{"compound": "CsY2TlS4", "space_group": "#187", "method": "rVV10+SOC", "remark": "without LO-TO splitting", "highest zone-center phonon frequency [cm-1]": 299}